Calculated properties

[HSE06 on r²SCAN geometries] In-Ga-Zn oxide (amorphous, 1:1:4 metal atomic ratio), In atom (neighbours O at 2.03 and 2.05 Å; H at 2.30 Å; nearest metal Zn at 3.17 Å; 2.3 Å from the defect) with the most spin in its sphere at an O vacancy holding one H (charge 0; as H on metal; the missing O was bonded to 1 In and 2 Zn; nearest metals Zn at 1.8 Å, Zn at 1.9 Å, In at 2.5 Å, Zn at 2.8 Å and In at 3.0 Å) (remark: not checked against measurements; a learned potential made the glass; this method's Ga and In couplings were 30 to 70% too small in two measured radicals; the isotropic part lacks core polarization; this form is never the stable one in HSE06): ¹¹⁵In hyperfine tensor average (Axx + Ayy + Azz)/3 = 6291 MHz, principal value of A(¹¹⁵In) with the smallest magnitude = 6181 MHz, principal value of A(¹¹⁵In) with the second-largest magnitude = 6201 MHz, largest-magnitude principal value of the ¹¹⁵In hyperfine tensor = 6492 MHz
[HSE06 on r²SCAN geometries] In-Ga-Zn oxide (amorphous, 1:1:2 metal atomic ratio), In atom (neighbours O at 2.07, 2.08, 2.11 and 2.12 Å; nearest metal Zn at 2.91 Å; 4.34 Å from the defect) at an O vacancy with one H 3.6 Å away (charge 0; as H on metal; the missing O was bonded to 1 In, 1 Ga and 2 Zn; the metals nearest to the vacant site are In at 2.0 Å, In at 2.0 Å, Zn at 2.1 Å, Ga at 2.6 Å and Zn at 3.3 Å) (remark: not checked against measurements; a learned potential made the glass; it may ionize in a larger cell; this method's Ga and In couplings were 30 to 70% too small in two measured radicals; the isotropic part lacks core polarization; this form is never the stable one in HSE06): ¹¹⁵In hyperfine tensor average (Axx + Ayy + Azz)/3 = 147 MHz, principal value of A(¹¹⁵In) with the smallest magnitude = 145 MHz, principal value of A(¹¹⁵In) with the second-largest magnitude = 146 MHz, largest-magnitude principal value of the ¹¹⁵In hyperfine tensor = 150 MHz
[DFT-r2SCAN] low-density a-InGaZnO4 (ρ = 4.75 g/cm³), In atom (neighbours O at 2.06, 2.18 and 2.18 Å; nearest metal Ga at 2.97 Å; 3.76 Å from the defect) with the most spin in its sphere at an O vacancy holding one H (charge 0; as H on metal; the missing O was bonded to 1 In, 1 Ga and 1 Zn; nearest metals In at 2.1 Å, Zn at 2.1 Å, Ga at 3.0 Å, Ga at 3.5 Å and Zn at 3.7 Å) (remark: not checked against measurements; a learned potential made the glass; this method's Ga and In couplings were 30 to 70% too small in two measured radicals; the isotropic part lacks core polarization; this form is never the stable one in HSE06): ¹¹⁵In hyperfine tensor average (Axx + Ayy + Azz)/3 = 7097 MHz, principal value of A(¹¹⁵In) with the smallest magnitude = 6992 MHz, principal value of A(¹¹⁵In) with the second-largest magnitude = 6995 MHz, largest-magnitude principal value of the ¹¹⁵In hyperfine tensor = 7303 MHz
[DFT-r2SCAN] In-Ga-Zn oxide (amorphous, 5:1:6 metal atomic ratio), In atom (neighbours O at 2.10, 2.15, 2.27, 2.29 and 2.38 Å; H at 2.02 Å; nearest metal In at 3.31 Å; 2.02 Å from the defect) at an O vacancy holding one H (charge 0; as H on metal; the missing O was bonded to 2 In and 2 Zn; nearest metals In at 1.6 Å, In at 2.1 Å, Zn at 2.3 Å, Zn at 3.1 Å and Zn at 3.5 Å) (remark: not checked against measurements; a learned potential made the glass; it may ionize in a larger cell; this method's Ga and In couplings were 30 to 70% too small in two measured radicals; the isotropic part lacks core polarization; this form is never the stable one in HSE06): ¹¹⁵In hyperfine tensor average (Axx + Ayy + Azz)/3 = 45.1 MHz, principal value of A(¹¹⁵In) with the smallest magnitude = 39.1 MHz, principal value of A(¹¹⁵In) with the second-largest magnitude = 39.9 MHz, largest-magnitude principal value of the ¹¹⁵In hyperfine tensor = 56.2 MHz
[DFT-r2SCAN] amorphous In-Ga-Zn oxide (In:Ga:Zn = 1:3:2), metal with the most spin at an O vacancy holding one H (charge 0; with one electron trapped on metals) (remark: not checked against measurements; a learned potential made the glass; this method's Ga and In couplings were 30 to 70% too small in two measured radicals; the isotropic part lacks core polarization; such forms are almost never the stable ones): mean ¹¹⁵In Fermi-contact coupling over 4 sites that are In = 4585 MHz, minimum isotropic ¹¹⁵In hyperfine coupling constant among 4 sites where that atom is In = 2694 MHz, isotropic part of the ¹¹⁵In hyperfine tensor (highest across 4 sites where the atom concerned is In) = 6440 MHz, 1σ of the isotropic ¹¹⁵In HFC over 4 sites where that metal is In = 1530 MHz
[LAK on r²SCAN geometries] amorphous In-Zn-O with In:Zn = 2:1, In atom (neighbours O at 2.09, 2.12, 2.14 and 2.19 Å; H at 2.35 Å; nearest metal Zn at 3.11 Å; 2.16 Å from the defect) at an O vacancy holding one H (charge 0; as H on metal; the missing O was bonded to 2 In and 1 Zn; nearest metals In at 2.1 Å, In at 2.2 Å, Zn at 2.8 Å, In at 3.5 Å and Zn at 3.7 Å) (remark: not checked against measurements; a learned potential made the glass; it may ionize in a larger cell; the isotropic part lacks core polarization; this form is never the stable one in HSE06): ¹¹⁵In hyperfine tensor average (Axx + Ayy + Azz)/3 = 123 MHz, principal value of A(¹¹⁵In) with the smallest magnitude = 118 MHz, principal value of A(¹¹⁵In) with the second-largest magnitude = 118 MHz, largest-magnitude principal value of the ¹¹⁵In hyperfine tensor = 134 MHz
[HSE06 on r²SCAN geometries] In-Ga-Zn oxide (amorphous, 1:3:6 metal atomic ratio), In atom (neighbours O at 2.09, 2.10, 2.12, 2.17 and 2.24 Å; nearest metal Zn at 3.07 Å; 3.22 Å from the defect) at an O vacancy with one H 2.8 Å away (charge 0; as H on metal; the missing O was bonded to 2 In, 1 Ga and 1 Zn; the metals nearest to the vacant site are In at 1.2 Å, Zn at 1.9 Å, Ga at 2.5 Å, In at 3.2 Å and Zn at 3.4 Å) (remark: not checked against measurements; a learned potential made the glass; it may ionize in a larger cell; this method's Ga and In couplings were 30 to 70% too small in two measured radicals; the isotropic part lacks core polarization; this form is never the stable one in HSE06): ¹¹⁵In hyperfine tensor average (Axx + Ayy + Azz)/3 = 52.3 MHz, principal value of A(¹¹⁵In) with the smallest magnitude = 51.5 MHz, principal value of A(¹¹⁵In) with the second-largest magnitude = 51.9 MHz, largest-magnitude principal value of the ¹¹⁵In hyperfine tensor = 53.5 MHz
[DFT-r2SCAN] amorphous In-Ga-Zn oxide (In:Ga:Zn = 1:2:1), In atom (neighbours O at 2.07, 2.14, 2.14, 2.17, 2.23 and 2.57 Å; nearest metal Ga at 2.94 Å; 5.16 Å from the defect) at an O vacancy holding one H (charge 0; as H on metal; the missing O was bonded to 1 In, 1 Ga and 1 Zn; nearest metals Ga at 1.8 Å, Zn at 2.2 Å, In at 2.5 Å, Zn at 3.2 Å and Ga at 3.2 Å) (remark: not checked against measurements; a learned potential made the glass; this method's Ga and In couplings were 30 to 70% too small in two measured radicals; the isotropic part lacks core polarization; this form is never the stable one in HSE06): ¹¹⁵In hyperfine tensor average (Axx + Ayy + Azz)/3 = 79.6 MHz, principal value of A(¹¹⁵In) with the smallest magnitude = 78.0 MHz, principal value of A(¹¹⁵In) with the second-largest magnitude = 78.1 MHz, largest-magnitude principal value of the ¹¹⁵In hyperfine tensor = 82.7 MHz
[LAK on r²SCAN geometries] amorphous In-Ga-O with In:Ga = 3:1, In atom (neighbours O at 2.09, 2.11, 2.17 and 2.21 Å; H at 1.86 Å; nearest metal Ga at 3.40 Å; 1.86 Å from the defect) at an O vacancy with one H 2.6 Å away (charge 0; as H on metal; the missing O was bonded to 2 In and 1 Ga; the metals nearest to the vacant site are Ga at 1.9 Å, In at 2.3 Å, In at 2.3 Å, Ga at 3.0 Å and In at 3.4 Å) (remark: not checked against measurements; a learned potential made the glass; the isotropic part lacks core polarization; this form is never the stable one in HSE06): ¹¹⁵In hyperfine tensor average (Axx + Ayy + Azz)/3 = -149 MHz, principal value of A(¹¹⁵In) with the smallest magnitude = -137 MHz, principal value of A(¹¹⁵In) with the second-largest magnitude = -154 MHz, largest-magnitude principal value of the ¹¹⁵In hyperfine tensor = -156 MHz
[DFT-r2SCAN] In-Ga-Zn oxide (amorphous, 1:4:1 metal atomic ratio), In atom (neighbours O at 2.11, 2.20, 2.22, 2.25, 2.28 and 2.29 Å; nearest metal Ga at 3.28 Å; 6.25 Å from the defect) at an O vacancy with one H 4.3 Å away (charge 0; as H on metal; the missing O was bonded to 3 Ga; the metals nearest to the vacant site are Ga at 1.7 Å, Zn at 2.0 Å, In at 2.1 Å, Ga at 3.1 Å and Zn at 3.4 Å) (remark: not checked against measurements; a learned potential made the glass; this method's Ga and In couplings were 30 to 70% too small in two measured radicals; the isotropic part lacks core polarization; this form is never the stable one in HSE06): ¹¹⁵In hyperfine tensor average (Axx + Ayy + Azz)/3 = 24.0 MHz, principal value of A(¹¹⁵In) with the smallest magnitude = 23.6 MHz, principal value of A(¹¹⁵In) with the second-largest magnitude = 24.0 MHz, largest-magnitude principal value of the ¹¹⁵In hyperfine tensor = 24.3 MHz
[DFT-r2SCAN] amorphous In-Ga-O with In:Ga = 1:2, In atom (neighbours O at 2.09, 2.10, 2.14, 2.26 and 2.35 Å; nearest metal Ga at 3.08 Å; 2.47 Å from the defect) at an O vacancy holding one H (charge 0; as H on metal; the missing O was bonded to 1 In and 2 Ga; nearest metals Ga at 1.8 Å, Ga at 1.9 Å, In at 2.5 Å, In at 3.3 Å and Ga at 3.4 Å) (remark: not checked against measurements; a learned potential made the glass; this method's Ga and In couplings were 30 to 70% too small in two measured radicals; the isotropic part lacks core polarization; this form is never the stable one in HSE06): ¹¹⁵In hyperfine tensor average (Axx + Ayy + Azz)/3 = 632 MHz, principal value of A(¹¹⁵In) with the smallest magnitude = 595 MHz, principal value of A(¹¹⁵In) with the second-largest magnitude = 598 MHz, largest-magnitude principal value of the ¹¹⁵In hyperfine tensor = 705 MHz
[LAK on r²SCAN geometries] In-Ga-Zn oxide (amorphous, 4:1:1 metal atomic ratio), In atom (neighbours O at 2.07, 2.11, 2.13, 2.17, 2.19 and 2.47 Å; nearest metal In at 3.23 Å; 5.08 Å from the defect) at an O vacancy with one H 2.0 Å away (charge 0; as H on metal; the missing O was bonded to 3 In and 1 Zn; the metals nearest to the vacant site are In at 1.9 Å, Ga at 1.9 Å, In at 2.5 Å, In at 3.0 Å and Zn at 3.0 Å) (remark: not checked against measurements; a learned potential made the glass; the structure isn't a minimum in HSE06; it may ionize in a larger cell; the isotropic part lacks core polarization; this form is never the stable one in HSE06): ¹¹⁵In hyperfine tensor average (Axx + Ayy + Azz)/3 = 27.6 MHz, principal value of A(¹¹⁵In) with the smallest magnitude = 26.8 MHz, principal value of A(¹¹⁵In) with the second-largest magnitude = 27.1 MHz, largest-magnitude principal value of the ¹¹⁵In hyperfine tensor = 28.7 MHz
[HSE06 on r²SCAN geometries] amorphous In-Zn oxide (In:Zn = 1:2), In atom (neighbours O at 2.05, 2.05, 2.14, 2.19 and 2.35 Å; nearest metal Zn at 2.84 Å; 4.97 Å from the defect) at an O vacancy with one H 3.9 Å away (charge 0; as H on metal; the missing O was bonded to 1 In and 3 Zn; the metals nearest to the vacant site are In at 1.9 Å, Zn at 1.9 Å, In at 2.4 Å, In at 2.6 Å and Zn at 3.2 Å) (remark: not checked against measurements; a learned potential made the glass; it may ionize in a larger cell; this method's Ga and In couplings were 30 to 70% too small in two measured radicals; the isotropic part lacks core polarization; this form is never the stable one in HSE06): ¹¹⁵In hyperfine tensor average (Axx + Ayy + Azz)/3 = 34.5 MHz, principal value of A(¹¹⁵In) with the smallest magnitude = 32.9 MHz, principal value of A(¹¹⁵In) with the second-largest magnitude = 33.2 MHz, largest-magnitude principal value of the ¹¹⁵In hyperfine tensor = 37.4 MHz
[LAK on r²SCAN geometries] In-Ga-Zn oxide (amorphous, 2:3:1 metal atomic ratio), In atom (neighbours O at 2.06, 2.13, 2.14, 2.19, 2.26 and 2.53 Å; nearest metal Ga at 3.07 Å; 4.97 Å from the defect) at an O vacancy with one H 4.0 Å away (charge 0; as H on metal; the missing O was bonded to 2 In and 2 Ga; the metals nearest to the vacant site are In at 1.7 Å, Zn at 1.8 Å, Ga at 2.2 Å, Ga at 3.2 Å and Ga at 3.6 Å) (remark: not checked against measurements; a learned potential made the glass; it may ionize in a larger cell; the isotropic part lacks core polarization; this form is never the stable one in HSE06): ¹¹⁵In hyperfine tensor average (Axx + Ayy + Azz)/3 = 84.0 MHz, principal value of A(¹¹⁵In) with the smallest magnitude = 82.0 MHz, principal value of A(¹¹⁵In) with the second-largest magnitude = 83.0 MHz, largest-magnitude principal value of the ¹¹⁵In hyperfine tensor = 87.0 MHz